DFT results

[QSGW with the vertex] Na₃Zr₂ClO₆ (Cm): band gap by QSGW with the vertex = 6.52 eV, least direct gap by QSGW with the vertex = 6.53 eV
[QSGW with the vertex] ordered CdTe₀.₅Se₀.₅ (Pmc2₁): band gap by QSGW with the vertex = 1.84 eV, least direct gap by QSGW with the vertex = 1.84 eV
[QSGW with the vertex] MgZnScAlS₅ (P3m1): band gap by QSGW with the vertex = 1.77 eV, least direct gap by QSGW with the vertex = 2.69 eV
[QSGW with the vertex] Al2(N3)3N (R-3m): band gap by QSGW with the vertex = 5.47 eV, least direct gap by QSGW with the vertex = 5.47 eV